Computed values

Calculations on Zr4Sb2H (I4/mmm) with DFT (r2SCAN) yield a volume of 19.7 Å³/atom. Calculations on trigonal RbPbBiF6 (rubidium lead bismuth fluoride) (P3, No. 143) with DFT (r2SCAN) yield a volume of 15.9 Å³/atom.